First-principles data

compound  space group  functional  average atomic basin volume of magnesium from Bader analysis [Å^3]  average atomic basin volume of palladium from Bader analysis [Å^3]  average atomic basin volume of gold from Bader analysis [Å^3]  average atomic basin volume of tellurium from Bader analysis [Å^3]
Mg2Pd4AuTe  R-3m  r²SCAN  5.7  20.0  21.0  21.5